W3MoSe6Te2, two-dimensional (2D) nanosheet, -1% in-plane uniaxial strain perpendicular to the shortest lattice vector by PBE => ΔE vs. the undeformed cell 1.092 meV/atom, σ2D (uniaxial, tensile positive) -1.067 N/m
Mg3CdZn2O6 (space group P3m1), at 5 GPa by HSE06@PBE => computed band gap 3.40 eV
Ga2AlN3 (space group P-3m1), at 8 GPa by r2SCAN+rVV10 => average volume per atom 8.7 A^3/atom
tetragonal Al2RhCo (space group No. 123) by PET-OMat-S (machine-learned potential) => bulk elastic modulus 180 GPa
orthorhombic TiSi (space group No. 65), +3% biaxial strain parallel to (100), zero out-of-plane strain by vdW-DF2 => mean density of states in a window of roughly ±0.2 eV centred on EF 0.678 states/eV per atom, ΔE vs. the undeformed cell 19.45 meV/atom, average in-plane stress (σxx + σyy)/2 (tensile > 0) 6.069 GPa
Heusler Co2MnGa (space group Fm-3m), +0.75% uniaxial strain along [110] by PBE => mean density of states in a window of roughly ±0.2 eV centred on EF 0.593 states/eV per atom, Fermi-surface average of vF 1.925 10⁵ m/s, spin polarization P close to the Fermi level 67.18 %, max. atomic spin moment ms 2.748 Bohr magnetons, ΔE vs. the undeformed cell 0.441 meV/atom, uniaxial stress (tension positive) 1.669 GPa; vs measured: unstrained Co2MnGa (L21, Fm-3m): ordered moment 3 μB (for Mn)
orthorhombic VTiO4 (space group No. 65) by CHGNet 0.3.0 (machine-learned potential) => average volume per atom 10.5 A^3/atom
tetragonal TaScSn2O6 (space group No. 123) by PBE => density ρ 6.850 g/cm3, avg. NN distance rNN 2.149 Å, unit cell dimension a 4.062 Å, unit-cell parameter c 8.217 Å, average nearest-neighbor distance at the 6-coordinate Sc site 2.063 Å